the reaction Cu(P(CH3)3)(Cp)* + H* → Cu(P(CH3)3)* + CpH* on Al-terminated θ-CuAl2(001) precovered with 16.4 H per nm², 1.83 nm² cell / rev-vdW-DF2 (remark: this method missed its lab check on clean surfaces' barriers; the barrier may be too high, as the path starts above the reactants' lowest state; the surface itself rearranges; the layer rearranges into a higher form than its reference, and a lower one may exist; may include a further rebuilding of the surface; DFT didn't follow the whole path; the clean surface's cell may differ in width; the clean surface's value is doubtful; it binds differently on the clean surface) / change in apparent activation energy relative to the clean surface, both measured from the gas phase 1.52 eV
initially bare monoclinic HfO2(-111), then modified (O replaced by 2 Cl: 5.3 per nm²), recoil ejection of HfCl3 from the surface, kick along the outward normal to the group HfCl3 as a whole, which has 3 Hf-Cl bonds to the surface and whose Hf lies 1.59 Å below the highest atom, 1.31 nm² cell at 0 K / r²SCAN / mean Hf-Cl bond length between it and the substrate before the kick 2.65 Å / average length of the Hf-Cl bonds within the group before the kick 2.32 Å / group Bader charge q_Bader before recoil 0.62 e / net Bader charge of the kicked hafnium atom prior to recoil 2.37 e / avg. Bader charge (bonded Cl neighbors, pre-kick) -0.67 e